Crystal  Space group  Case  Theory  Remark  Surface energy σ [J/m²]
TiTa2W4  C2/m  (001) surface, 7.1 Å film  optPBE-vdW  doubtful: it includes the strain energy of another functional's geometry  3.5
Ru5Co  R32  (10-10) slab, 6.6 Å film  r2SCAN  -  3.2
PdTi2Ge2  P4/mbm  (100) slab, 6.4 Å film  optB88-vdW  doubtful: it includes the strain energy of another functional's geometry  1.8
Ti7Sn4  R-3m  (10-11) slab, 14.3 Å film  PBEsol  -  1.8
Y5PdCu4  P4/mmm  (110) slab, 4.9 Å film  PBEsol  -  1.2
BaPdS2  Cmcm  (110) slab, 5.7 Å film  HSEsol  doubtful: it includes the strain energy of another functional's geometry  0.4
CsHg2GaTe4  I222  (001) slab, 9.4 Å film  r2SCAN+D4+SOC  doubtful: it includes the strain energy of another functional's geometry  0.2
chromium dibromide  P4_2/mnm  (001) slab, 9.4 Å film  PET-OMat-S+D3(BJ) (machine-learned potential)  -  0.6